rev-vdW-DF2 run on rhombohedral Hg2Zn3Se4Te (010) (R3m), 6.3 Å film finished: ionization potential = 5.53 eV
DFT (PBEsol) run on AgCl, (001) film, about 8 Å thick finished: ionization potential = 5.37 eV
LAK run on KBr3 (R-3m), (11-20) surface, 10.6 Å film finished: ionization potential = 6.54 eV
SCAN+rVV10 run on orthorhombic Lu2TiO5 (001) (Cmcm), 15.4 Å film finished: ionization potential = 4.64 eV
HSE06 hybrid DFT run on silicon ditelluride (SiTe2), 2D sheet finished: ionization potential = 5.65 eV
SCAN+rVV10 run on orthorhombic Sc4GaN5 (010) (Immm), 4.5 Å film finished: ionization potential = 3.92 eV
r2SCAN meta-GGA run on monoclinic FeBi2SnO6 (010) (P21/c), 6.0 Å film finished: ionization potential = 4.16 eV
r2SCAN+D3(BJ) run on K2PdF3Br (Amm2), (010) surface, 19.8 Å film finished: ionization potential = 5.04 eV
r2SCAN+D3(BJ) run on monoclinic Mo5S3Se7 (Cm), 2D sheet, 2 layers (remark: doubtful) finished: ionization potential = 5.46 eV
HSE06 hybrid DFT run on MgCd2Se3 (Imm2), (010) surface, 12.8 Å film finished: ionization potential = 6.58 eV
HSE06 hybrid DFT run on rhombohedral KRhF6 (11-20) (R-3), 7.5 Å film finished: ionization potential = 9.64 eV
DFT-LDA run on tetragonal Cd4HgSe5 (100) (I-4m2), 4.3 Å film finished: ionization potential = 5.80 eV
sX-LDA run on In3Ga3STe5, neutral gallium vacancy (V_Ga) (next to 1 In and 3 Te) in a sheet, 60-atom cell (remark: doubtful) finished: ionization potential = 5.62 eV
HISS run on PbZnTe2, neutral Zn vacancy in a sheet, 36-atom cell (remark: doubtful) finished: ionization potential = 6.09 eV
HSE06 hybrid DFT run on monoclinic Ba2GeO2S2 (010) (P21/m), 9.2 Å film finished: ionization potential = 6.40 eV
rVV10 run on triclinic As2OS2 (P1), 2D sheet, 2 layers finished: ionization potential = 5.75 eV
DFT-LDA run on orthorhombic AgHS (110) (Ama2), 6.5 Å film finished: ionization potential = 5.61 eV
r2SCAN meta-GGA run on orthorhombic YWN3 (010) (Ama2), 7.2 Å film finished: ionization potential = 4.85 eV
r2SCAN meta-GGA run on rhombohedral Mg2Pb3S3Se2 (11-20) (R-3m), 4.0 Å film finished: ionization potential = 5.51 eV
DFT (PBEsol) run on InGa2AlO6 (R-3), (11-20) surface, 5.2 Å film finished: ionization potential = 7.12 eV
HISS+SOC run on hexagonal RbZnP (11-20) (P-6m2), 6.1 Å film finished: ionization potential = 4.09 eV
HSE06 hybrid DFT run on monoclinic AuSnSbTe3 (010) (P21/m), 6.4 Å film finished: ionization potential = 5.02 eV
DFT (PBEsol) run on wolframite-type ScTaO4 (P2/c), (110) surface, 11.0 Å film finished: ionization potential = 6.57 eV
PBEsol+D3 run on HgPF6Br (P1), sheet, 2 layers (remark: doubtful) finished: ionization potential = 9.82 eV
HSE06 hybrid DFT run on manganese orthogermanate (Mn2GeO4), slab cut parallel to the (010) plane, about 14 Å thick, with Mg for the outermost Mn finished: ionization potential = 5.27 eV
HSE06 hybrid DFT run on monoclinic CoI2O6 (100) (P21), 10.8 Å film finished: ionization potential = 6.98 eV
r2SCAN+rVV10 run on orthorhombic MoSSe (Pnnm), 2D sheet, 1 layer finished: ionization potential = 5.80 eV
HISS+SOC run on germanium telluride (GeTe), selenium atom occupying a tellurium lattice site (Se_Te) in a sheet, 25% Se (remark: doubtful: differences from other cells or methods may come from unequal k-meshes, smearings or other settings) finished: ionization potential = 5.90 eV
DFT (PBEsol) run on monoclinic CaBi2O4 (001) (C2/m), 6.1 Å film finished: ionization potential = 5.52 eV
HSE06 hybrid DFT run on CsBaIrH6 (F-43m), (110) surface, 8.8 Å film finished: ionization potential = 4.89 eV
PBEsol+D3(BJ) run on antifluorite Mg2Ge (Fm-3m), (111) surface, 11.0 Å film finished: ionization potential = 3.33 eV
r2SCAN meta-GGA run on orthorhombic Al2GaP2As (010) (Imm2), 3.9 Å film finished: ionization potential = 5.90 eV